Calculations on sodium substituting for silicon (Na_Si) in HfSiO4 (I41/amd) with HSE06 yield a distance from the Na atom to its nearest neighbour, O (charge 0) of 1.96 Å, a displacement of the Na atom from the lattice site (charge 0) of 1.44 Å, a distance from the Na atom to its nearest neighbour, O (charge -3) of 1.94 Å and a displacement of the Na atom from the lattice site (charge -3) of 0.01 Å.

With DD-RSH-CAM, we obtain for Na on Ti's site in rutile TiO2 (P42/mnm) a distance from the Na atom to its nearest neighbour, O (charge -1) of 2.14 Å and a displacement of the Na atom from the lattice site (charge -1) of 0.15 Å.